Calculated properties

## AgTlI2 (I4/mcm), biaxially strained by -0.5% in the (001) plane
PBEsol results
remark: without LO-TO splitting
top zone-centre optical mode: 138 cm-1

## Ge2SbInTe5 (P3m1), P3m1 ordering, 10% unlike pairs
LDA results
remark: doubtful: it includes the strain energy of another functional's geometry
ΔH_f: -0.13 eV/atom

## WHfS2Se2 (Pm)
r²SCAN+D3(BJ) results
⟨d⟩ from the Hf site to its 6 NNs: 2.587 angstrom

## BiSbCl3I3 (P3)
PBE+D3(BJ) results
hole effective mass m_h* harmonically averaged over directions: 1.631 m_0
Hill-averaged shear modulus G_H: 5.62 GPa
isotropic Young's modulus in the Voigt–Reuss–Hill (VRH) scheme: 14.26 GPa
elastic tensor component C11: 26.77 GPa
elastic tensor component C12: 9.21 GPa

## ordered Si0.5Ge2.5Sb4 (Pm)
r²SCAN results
⟨d⟩ from the Sb site to its 3 NNs: 2.703 angstrom

## rhombohedral graphite (C) (R-3m), -2% biaxial strain in the (0001) plane
r²SCAN+rVV10 results
ε_⊥ (normal to the (0001) plane): -0.488 %

## Li4RuMnO6 (C2)
PBE+U results
a-axis lattice constant: 5.072 angstrom
lattice constant b: 8.953 angstrom
lattice parameter c: 5.090 angstrom
conventional unit cell angle β: 108.2 degrees

## BiSbTe3 (P21/m), biaxially strained by -0.5% in the (001) plane
PBE+D3(BJ) results
V/N: 32.7 Å^3/atom